Co(0001) on SiO2(001) (α-cristobalite structure) / r2SCAN+rVV10 with HSE06 band edges / n-type Schottky barrier: 3.42 eV
Fm-3m Pd(111) on R-3c Ga2O3(0001) / r2SCAN+rVV10 with HSE06 band edges (remark: this method failed a lab check: a barrier's change between two metals on one substrate) / n-type Schottky barrier: 1.84 eV / p-type Schottky barrier: 2.80 eV [measured: Pd on Ga2O3 (β): Schottky barrier for electrons = 1.28 eV (single crystal, (010) face, 300 K, C-V)]
monolayer arsenene on 1T-TaS2 / r2SCAN+rVV10 with HSE06 band edges (remark: this method failed a lab check: a barrier's change between two contacts, against spectra) / n-type Schottky barrier: 1.31 eV / p-type Schottky barrier: 0.795 eV
P6/mmm YbSi2(10-11) on P-3m1 La2O3(0001) / r2SCAN+rVV10 with HSE06 band edges (remark: this method failed a lab check: a barrier's change between two metals on one substrate) / n-type Schottky barrier: 1.60 eV / p-type Schottky barrier: 3.68 eV
PtSe2 monolayer supported on Sb(01-12) / r2SCAN+rVV10 with HSE06 band edges (remark: this method failed a lab check: a barrier's change between two contacts, against spectra) / n-type Schottky barrier: 0.626 eV / p-type Schottky barrier: 1.12 eV
TiN/CdTe(110) / r2SCAN with HSE06 band edges (remark: this method failed a lab check: a barrier's change between two contacts on one III–V crystal; this method failed a lab check: a barrier's change between two nitrides or other such compounds on Si or Ge) / n-type Schottky barrier: 0.333 eV / p-type Schottky barrier: 0.910 eV
monolayer WSSe (S side down) on TiS2 / r2SCAN+rVV10 with HSE06 band edges (remark: this method failed a lab check: a barrier's change between two contacts, against spectra) / n-type Schottky barrier: 1.71 eV / p-type Schottky barrier: 0.219 eV
Ti8C5(01-12)/AlInAs2(100) [zincblende (110)] / r2SCAN+rVV10 with HSE06 band edges (remark: this method failed a lab check: a barrier's change between two metals on one substrate) / n-type Schottky barrier: 0.364 eV / p-type Schottky barrier: 1.03 eV
SrSn2As2(0001)/AlN(11-20) / r2SCAN+rVV10 with HSE06 band edges (remark: this method failed a lab check: a barrier's change between two metals on one substrate) / n-type Schottky barrier: 2.84 eV / p-type Schottky barrier: 2.80 eV
WSi2 on InAlAs2(001) / r2SCAN with HSE06 band edges (remark: this method failed a lab check: a barrier's change between two contacts on one III–V crystal; this method failed a lab check: a barrier's change between two nitrides or other such compounds on Si or Ge) / n-type Schottky barrier: 0.691 eV / p-type Schottky barrier: 0.669 eV
Fm-3m Au(100) on Fd-3m MgAl2O4(100), fit 3 / r2SCAN+rVV10 with HSE06 band edges (remark: this method failed a lab check: a barrier's change between two metals on one substrate) / n-type Schottky barrier: 3.38 eV / p-type Schottky barrier: 3.89 eV
C49-TiSi2 on CdSe(000-1) / r2SCAN with HSE06 band edges (remark: this method failed a lab check: a barrier's change between two contacts on one III–V crystal; this method failed a lab check: a barrier's change between two nitrides or other such compounds on Si or Ge) / n-type Schottky barrier: -0.411 eV / p-type Schottky barrier: 1.83 eV
NbSb2(001)/AlN(10-10), lattice match 2 / r2SCAN+rVV10 with HSE06 band edges (remark: this method failed a lab check: a barrier's change between two metals on one substrate) / n-type Schottky barrier: 2.32 eV / p-type Schottky barrier: 3.32 eV
Al(100)/CaS(100), lattice match 2 / r2SCAN+rVV10 with HSE06 band edges (remark: this method failed a lab check: a barrier's change between two metals on one substrate) / n-type Schottky barrier: 1.18 eV / p-type Schottky barrier: 2.21 eV
ZrSi2 on InAs(110) / r2SCAN with HSE06 band edges (remark: this method failed a lab check: a barrier's change between two contacts on one III–V crystal; this method failed a lab check: a barrier's change between two nitrides or other such compounds on Si or Ge) / n-type Schottky barrier: -0.207 eV / p-type Schottky barrier: 0.456 eV
TaN(10-11) [P-62m]/cubic ZnS(110) / r2SCAN+rVV10 with HSE06 band edges (remark: this method failed a lab check: a barrier's change between two metals on one substrate) / n-type Schottky barrier: 0.994 eV / p-type Schottky barrier: 2.41 eV
Be(0001)/AlN(10-10) / r2SCAN+rVV10 with HSE06 band edges (remark: this method failed a lab check: a barrier's change between two metals on one substrate) / n-type Schottky barrier: 3.04 eV / p-type Schottky barrier: 2.61 eV
P6222 NbGe2(10-10) on F-43m ZnSe(110) / r2SCAN+rVV10 with HSE06 band edges (remark: this method failed a lab check: a barrier's change between two metals on one substrate) / n-type Schottky barrier: 1.01 eV / p-type Schottky barrier: 1.33 eV
ScSb(100)/SrS(100) / r2SCAN+rVV10 with HSE06 band edges (remark: this method failed a lab check: a barrier's change between two metals on one substrate) / n-type Schottky barrier: 0.609 eV / p-type Schottky barrier: 2.81 eV
Ga(001)/GaP(111)B / r2SCAN+rVV10 with HSE06 band edges (remark: this method failed a lab check: a barrier's change between two metals on one substrate) / n-type Schottky barrier: 1.60 eV / p-type Schottky barrier: 0.616 eV
FeCo(110)/SrHCl(001) / r2SCAN+rVV10 with HSE06 band edges (remark: this method failed a lab check: a barrier's change between two metals on one substrate) / n-type Schottky barrier: 2.09 eV / p-type Schottky barrier: 2.95 eV
Li2O(111)/Tl(0001) interface / r2SCAN+rVV10 with HSE06 band edges / n-type Schottky barrier: 4.83 eV
Pnma Ni2Ge(100) on R-3c Al2O3(11-23) / r2SCAN+rVV10 with HSE06 band edges (remark: this method failed a lab check: a barrier's change between two metals on one substrate) / n-type Schottky barrier: 4.63 eV / p-type Schottky barrier: 3.57 eV
Sr2Nb5O9(001)/NaBr(100), lattice match 2 / r2SCAN+rVV10 with HSE06 band edges (remark: this method failed a lab check: a barrier's change between two metals on one substrate) / n-type Schottky barrier: 1.72 eV / p-type Schottky barrier: 3.62 eV